formula, system, functional, remark, smallest-magnitude principal value of the ²⁹Si hyperfine tensor [MHz], intermediate-magnitude principal value of the ²⁹Si hyperfine tensor [MHz], largest-magnitude principal value of the ²⁹Si hyperfine tensor [MHz]
alpha-quartz silica, "O(i)–Zr(Si) complex, charge +1, spin 1/2, about C1 symmetry, nucleus: Si with 4 O at 1.60 to 1.64 Å, 3.52 Å from the atom with the most spin", HSE06, the isotropic part lacks core polarization, 0.10, 0.12, -0.82